Simulation summary

According to GGA-PBEsol, chromium incorporated on the silicon sublattice (Cr_Si) in orthorhombic beryllium silicon nitride (on 1 of 8 sublattice sites) has a substitution energy of 3.4 eV.

At the GGA-PBEsol level, tin incorporated on the arsenic sublattice (Sn_As) in As1 Ga4 P2 Sb1 (space group P222₁, #17) (on 1 of 4 sublattice sites) shows a substitution energy of 1.5 eV.

According to PET-OMAD-S+D3(BJ) (machine-learned potential), antimony incorporated on the tin sublattice (Sb_Sn) (site 2 of 4) in Ge1 Si2 Sn2 (space group P1, #1) (on 1 of 12 sublattice sites) has a substitution energy of 0.4 eV.

At the r²SCAN level, nickel incorporated on the rhodium sublattice (Ni_Rh) (13-fold site) in Al2 Mo1 Rh3 (space group P4/mmm, #123) (on 1 of 12 sublattice sites) shows a substitution energy of 0.9 eV.

According to PET-OMAD-S (machine-learned potential), arsenic incorporated on the selenium sublattice (As_Se) (next to 1 Nb and 2 Zr) in a sheet of Nb1 Se6 Zr2 (on 1 of 18 sublattice sites) has a substitution energy of 1.4 eV.

According to GGA-PBEsol, zinc incorporated on the aluminum sublattice (Zn_Al) in Al1 O6 Pb2 Ta1 (space group R3̄, #148) (on 1 of 4 sublattice sites) (remark: doubtful) has a substitution energy of 5.9 eV.

At the r²SCAN level, tungsten incorporated on the tin sublattice (W_Sn) in A15 Ta₃Sn (on 1 of 8 sublattice sites) shows a substitution energy of -0.2 eV.

According to r2SCAN+SOC, lanthanum incorporated on the strontium sublattice (La_Sr) in As1 Cu1 Sr1 (space group I4₁md, #109) (on 1 of 10 sublattice sites) (remark: doubtful: it includes the strain energy of another functional's geometry) has a substitution energy of -0.4 eV.

According to HSE, Pd substituting for Nb in NbS (space group P3m1) (1 in 18) (remark: doubtful: it includes the strain energy of another functional's geometry) has a substitution energy of 0.7 eV.

At the DFT-LDA level, Hg substituting for Ga in Cr3GaN (space group R-3m) (1 in 7) (remark: doubtful: it includes the strain energy of another functional's geometry) shows a substitution energy of 1.2 eV.

At the PET-OMat-S (machine-learned potential) level, manganese incorporated on the iron sublattice (Mn_Fe) in Fe3 Ga1 (space group Pm3̄n, #223) (on 1 of 24 sublattice sites) shows a substitution energy of 0.2 eV.

At the HSE level, Se substituting for Cl (site 2 of 3) in Na4AgCl5 (space group C2/m) (1 in 15) shows a substitution energy of 3.3 eV.

According to HSE, Na substituting for Zr (13-fold site) in Zr6CoSn2 (space group P-62m) (1 in 18) (remark: doubtful: it includes the strain energy of another functional's geometry) has a substitution energy of 2.0 eV.

According to GGA-PBEsol, sulfur incorporated on the nitrogen sublattice (S_N) in filled β-Mn-type Mo₃Ni₂N (on 1 of 4 sublattice sites) has a substitution energy of 2.7 eV.

At the DFT-LDA level, silicon incorporated on the aluminum sublattice (Si_Al) (site 3 of 3) in Al5 In1 Sc6 (space group C2/m, #12) (on 1 of 10 sublattice sites) (remark: doubtful: it includes the strain energy of another functional's geometry) shows a substitution energy of -0.2 eV.

According to HSE, Fe substituting for Co in Li2CoSnS4 (space group Pc) (1 in 4) has a substitution energy of 0.2 eV.